DFT results

At the hybrid DFT (HSE06) level, a Si dangling bond (backed by three Si) near the interface of SiO2 on Si(001) (0.7 Å into the Si from interface 2, total charge 0, reaction: Si-H + H2O → Si-OH + H2) (remark: one path at one site in one model; not checked against measurements) shows a ΔEIS relative to a lone neutral passivated DB and H2O gas of -0.03 eV, an energy of the transition state with respect to a lone neutral passivated site and a free H2O molecule of 1.66 eV and an E_final − [E(isolated neutral passivated site) + E(H2O, gas)] of -0.17 eV.